DFT results

formula, system, functional, remark, result
amorphous ternary oxide containing indium and gallium in a mole ratio of 2 to 1, "In atom (bonded to 7 O; to 6 O without the defect; 2.60 Å from the defect) at interstitial H (charge -1; as a hydroxyl; nearest metals In at 2.6 Å, In at 2.6 Å, In at 2.6 Å, Ga at 2.8 Å and In at 2.9 Å)", r2SCAN meta-GGA, "such values missed their lab check, which had only other elements; a learned potential made the glass; it may ionize in a larger cell; metals trap two of the electrons, and in HSE06 such forms are almost never as stable as charge +1", ¹¹⁵In quadrupolar coupling constant C_Q -149 MHz; asymmetry parameter of the nuclear quadrupole interaction 0.45
amorphous In-Ga-Zn oxide (In:Ga:Zn = 2:3:1), "In atom (bonded to 6 O; 2.62 Å from the defect) at an O vacancy (charge 0; the missing O was bonded to 2 In, 1 Ga and 1 Zn; nearest metals Zn at 1.6 Å, Ga at 1.7 Å, In at 2.4 Å, In at 2.6 Å and In at 3.5 Å)", r2SCAN meta-GGA, "such values missed their lab check, which had only other elements; a learned potential made the glass", ¹¹⁵In quadrupolar coupling constant C_Q 177 MHz; asymmetry parameter of the nuclear quadrupole interaction 0.47
amorphous In-Zn oxide (In:Zn = 2:1), "In atom (with a share of the trapped electrons; neighbours O at 2.08, 2.25, 2.36 and 2.49 Å; nearest metal Zn at 2.76 Å; 1.8 Å from the defect) at an O vacancy with one H 4.4 Å away (charge -1; as H on metal; the missing O was bonded to 2 In and 2 Zn; the metals nearest to the vacant site are In at 1.8 Å, In at 2.0 Å, Zn at 2.2 Å, Zn at 3.2 Å and In at 3.5 Å)", LAK on r2SCAN geometries, "such values missed their lab check, which had only other elements; a learned potential made the glass; the structure isn't a minimum in HSE06; it may ionize in a larger cell; metals trap two of the electrons, and in HSE06 such forms are almost never as stable as charge +1", ¹¹⁵In quadrupolar coupling constant C_Q -260 MHz; asymmetry parameter of the nuclear quadrupole interaction 0.56
amorphous ternary oxide containing indium and gallium in a mole ratio of 1 to 1, "In atom (with a share of the trapped electrons; neighbours O at 2.11, 2.19 and 2.24 Å; nearest metal Ga at 2.62 Å; 1.77 Å from the defect) at an O vacancy holding one H (charge -1; as H on metal; the missing O was bonded to 2 In and 1 Ga; nearest metals Ga at 1.5 Å, In at 1.8 Å, In at 2.3 Å, Ga at 3.0 Å and Ga at 3.3 Å)", HSE06 on r2SCAN geometries, "such values missed their lab check, which had only other elements; a learned potential made the glass; it may ionize in a larger cell; metals trap two of the electrons, and in HSE06 such forms are almost never as stable as charge +1", ¹¹⁵In quadrupolar coupling constant C_Q -345 MHz; asymmetry parameter of the nuclear quadrupole interaction 0.40
amorphous ternary oxide containing indium and gallium in a mole ratio of 3 to 1, "In atom (bonded to 6 O at 2.19 to 2.37 Å), pristine structure from quench run 6", r2SCAN with semicore states, "such values missed their lab check, which had only other elements; a learned potential made the glass", ¹¹⁵In quadrupolar coupling constant C_Q 195 MHz
"amorphous multicomponent oxide with In, Ga and Zn cations in a mole ratio of 3:2:1", "In atom (with a share of the trapped electrons; neighbours O at 2.13, 2.20, 2.23, 2.23 and 2.42 Å; nearest metal Ga at 3.07 Å; 1.98 Å from the defect) at an O vacancy (charge 0; the missing O was bonded to 3 In and 1 Ga; nearest metals Ga at 1.6 Å, In at 2.0 Å, In at 2.6 Å, In at 2.6 Å and In at 3.6 Å)", HSE06 on r2SCAN geometries, "such values missed their lab check, which had only other elements; a learned potential made the glass", ¹¹⁵In quadrupolar coupling constant C_Q 157 MHz; asymmetry parameter of the nuclear quadrupole interaction 0.03
"amorphous multicomponent oxide with In, Ga and Zn cations in a mole ratio of 2:1:3", "In atom (bonded to 6 O; 3.97 Å from the defect) at interstitial H (charge -1; as H on metal; nearest metals Zn at 1.7 Å, Ga at 1.8 Å, In at 2.6 Å, Ga at 3.0 Å and Zn at 3.0 Å)", r2SCAN meta-GGA, "such values missed their lab check, which had only other elements; a learned potential made the glass; usually not the lowest form at this charge; the sign means little, as η is near 1", ¹¹⁵In quadrupolar coupling constant C_Q 136 MHz; asymmetry parameter of the nuclear quadrupole interaction 0.91
amorphous In-Ga-Zn oxide (In:Ga:Zn = 1:2:1), "In atom (bonded to 6 O at 2.16 to 2.50 Å), defect-free, quenched sample 7", r2SCAN with semicore states, "such values missed their lab check, which had only other elements; a learned potential made the glass", ¹¹⁵In quadrupolar coupling constant C_Q 132 MHz